Calculated properties

bare W(110), tricarbonyl(cycloheptatriene)molybdenum adsorbed on a full inhibitor layer of butanal (bound by butanal → C4H7O* + ½ H2; 4.0 per nm²), less one molecule per cell,, 1.48 nm² cell; r2SCAN+rVV10 (remark: the adsorbed molecule has taken so much charge that it has all but reacted; the inhibitors move aside, over an unknown barrier); minimum Mo(molecule)–W(surface) distance: 2.79 Å; minimum O(molecule)–W(surface) distance: 2.03 Å; minimum C(molecule)–W(surface) distance: 2.15 Å; height of the precursor Mo atom above the topmost heavy atom of the undisturbed layer: -2.1 Å; q$_{Bader}$ of the adsorbed molecule: -3.04 e